Simulation summary

Task: estimate the PBEsol result for a neutral v(Ta) center (site 2 of 7) in ordered Ta₁.₇₅Nb₀.₂₅C (P3m1, #156) (48-atom simulation cell).
Answer: calculated energy gap between occupied and unoccupied states 0.000 eV

Task: estimate the r²SCAN+D3(BJ) result for BSe (P3̄m1, #164).
Answer: atomic volume 16.4 A^3/atom

Q: What does HSE06+D3 give for SbSe₂ (P1̄, #2)?
A: The atomic volume is 28.5 A^3/atom.

Task: estimate the r2SCAN result for the (010) surface of SnSi8C (Cm) (3.7 Å film).
Answer: calculated E_gap 0.90 eV

Q: What does PET-OMat-S (machine-learned potential) give for Y₃Pd₂Ga₃Ge (P6̄2m, #189)?
A: The Hill-averaged shear modulus GH is 31.22 GPa, the aggregate Young's modulus Y (VRH) is 82.73 GPa, the elastic stiffness constant C11 is 123.9 GPa, the elastic stiffness constant C12 is 50.15 GPa, the elastic stiffness constant C13 is 64.84 GPa and the elastic stiffness constant C33 is 101.5 GPa.

Task: estimate the PBEsol result for the (010) MgHg₂Te₃ surface (Imm2, #44) (6.9 Å thick layer).
Answer: surface energy 0.19 J/m^2

Task: estimate the PBEsol+SOC result for a Sr(Y) center in YFeC (P4₂/mmc, #131) (1/8 substitution) (remark: doubtful).
Answer: total spin magnetic moment of the cell 10.6 μB

Task: estimate the r2SCAN result for an O(C) center in Nb₃Al₂C (P4₁32, #213) (1/4 substitution).
Answer: cell length a 7.076 Å, ⟨d⟩ from the doped site to its 6 NNs 2.225 Å and change in cell volume per atom -0.660 %